DFT results

crystal	space group	theory	K<sub>0</sub> [GPa]
TiIrCoAl intermetallic	F-43m, no. 216	r2SCAN	208